Calculated properties

formula  space group  method  magnetization M [Bohr magnetons per atom]
CuHg2Mn  P4/mmm  DFT-PBE  0.97